Computed values

| Formula | Symmetry | System | Theory | Remark | Result |
|---|---|---|---|---|---|
| TiPt4Se5Te5 | No. 156 | Ti_i (q = 0), 45 atoms/cell | r²SCAN+D3(BJ) | - | DOS within ~0.4 eV of EF 0.390 states/eV per atom; spin polarization near the Fermi level 23.39 %; net spin magnetisation per cell 3.304 Bohr magnetons; highest spin magnetic moment among all atomic sites 1.012 Bohr magnetons |
| Sc8RuCu2 | No. 2 | V_Sc (q = 0) (next to 1 Cu and 1 Ru), 33 atoms/cell | hybrid DFT (HSE06) | doubtful: a label or description may not fit the structure that was computed | DOS within ~0.4 eV of EF 0.583 states/eV per atom |
| PdAu4In2 | No. 65 | - | MS-B86bl | - | DOS within ~0.4 eV of EF 0.369 states/eV per atom |
| W3Mo4 | No. 139 | - | r²SCAN+SOC | - | DOS within ~0.4 eV of EF 0.511 states/eV per atom |
| 211 MAX phase V2AlC | - | - | DFT (LDA) | - | DOS within ~0.4 eV of EF 0.556 states/eV per atom |
| YZnGa2 | No. 123 | Zn_Y (q = 0), 32 atoms/cell | DFT (LDA) | - | DOS within ~0.4 eV of EF 0.416 states/eV per atom |
| Ni2AuGa | No. 123 | Ge_Ga, site fraction 1/8 | DFT (r2SCAN) | doubtful: the average over energy may be far from the value at the Fermi level itself, and can even change the other way | DOS within ~0.4 eV of EF 0.446 states/eV per atom |
| Ag7Cu | No. 139 | - | hybrid DFT (HSE06) | - | DOS within ~0.4 eV of EF 0.239 states/eV per atom |
| SrZn3Sb3 | No. 148 | Zn_i (q = 0), 28 atoms/cell | HSE12s | - | DOS within ~0.4 eV of EF 0.208 states/eV per atom |
| La2Zn4SnGe3 | P-4m2 | - | DFT (r2SCAN) | - | DOS within ~0.4 eV of EF 0.373 states/eV per atom |
| TiMo2Si2C5 | No. 156 | In_Si (site 1 of 2), site fraction 1/8 | DFT (r2SCAN) | - | DOS within ~0.4 eV of EF 0.448 states/eV per atom |
| La2AuSb4 | P-4m2 | Sn substituting for Sb (site 2 of 3), 6.25% Sn | vdW-DF-C09 | - | DOS within ~0.4 eV of EF 0.460 states/eV per atom |
| W4Ta7Mo5 | No. 215 | - | DFT (r2SCAN) | - | DOS within ~0.4 eV of EF 0.635 states/eV per atom; excess enthalpy over a mechanical mixture of Fm-3m WMo3 and Fm-3m WTa3 -121.9 meV per atom |
| YSc4 | No. 12 | Y_Sc (q = 0), 30 atoms/cell | DFT (LDA) | - | DOS within ~0.4 eV of EF 1.828 states/eV per atom |
| Ta6CoSn2 | P31m | neutral H interstitial, 27-atom cell | hybrid DFT (HSE06) | - | DOS within ~0.4 eV of EF 0.410 states/eV per atom |
| TiCuSb | No. 139 | - | hybrid DFT (HSE06) | - | DOS within ~0.4 eV of EF 0.436 states/eV per atom |
| RuRhCoAl3 | P4mm | - | DFT (r2SCAN) | - | DOS within ~0.4 eV of EF 0.362 states/eV per atom |
| BaSr2FeSn2O9 | P-3m1 | - | hybrid DFT (HSE06) | - | DOS within ~0.4 eV of EF 0.074 states/eV per atom; spin polarization near the Fermi level 99.70 %; highest spin magnetic moment among all atomic sites 3.743 Bohr magnetons |
| La2Ir4InGa3 | No. 115 | Ru_Ir (site 1 of 3), 5% Ru substitution | OFR2 | - | DOS within ~0.4 eV of EF 0.481 states/eV per atom |
| ZrRuP | No. 157 | Sb_P (next to 3 Ru and 6 Zr), site fraction 1/9 | optB88-vdW | doubtful: the average over energy may be far from the value at the Fermi level itself, and can even change the other way | DOS within ~0.4 eV of EF 0.514 states/eV per atom |
| Nb3Zn | No. 223 | V_Nb (q = 0), 32 atoms/cell | SOGGA | - | DOS within ~0.4 eV of EF 1.159 states/eV per atom |
| Ni6In2C | No. 123 | - | hybrid DFT (HSE06) | - | DOS within ~0.4 eV of EF 0.432 states/eV per atom |
| Ba2MgAl7 | No. 115 | - | r²SCAN+SOC | - | DOS within ~0.4 eV of EF 0.268 states/eV per atom |
| Pd7AlGe2 | No. 139 | Cu_Ge, site fraction 1/6 | DFT (PBEsol) | - | DOS within ~0.4 eV of EF 0.282 states/eV per atom |